DFT results

PET-MAD-S 1.6+D3(BJ) (machine-learned potential) gives GaInS2 in Pm, monoclinic (remark: without LO-TO splitting) a highest-frequency Γ mode without LO–TO splitting of 352 cm⁻¹.